Computed values

mTASK predicts that a substitutional In impurity at the Ca site (In_{Ca}) in sodalite-type Ca4Al6O13 (sublattice concentration 1/8) has a total magnetization of the cell of 1 μ_B and a maximum local spin moment of 0.349 μ_B.